DFT results

- β-Si3N4, complex of Ge substituting for Si and a N-site vacancy, charge -2, spin 1/2, on the N site with 3 Si at a mean 1.74 Å, about Cs symmetry, nucleus: N with 3 Si at 1.71 to 1.78 Å, 3.78 Å from the atom with the most spin, mean of 2 alike: r2SCAN on HSE06 geometries ¹⁴N nuclear quadrupole coupling constant -2.18 MHz, spin-up minus spin-down electron count in the atom's Voronoi cell 0.037 electrons